Simulation summary

Crystal  Symmetry  Functional  Lowest optical phonon at the zone centre (negative if imaginary) [cm⁻¹]
NiRh4  Immm  HSE06 hybrid DFT  114.0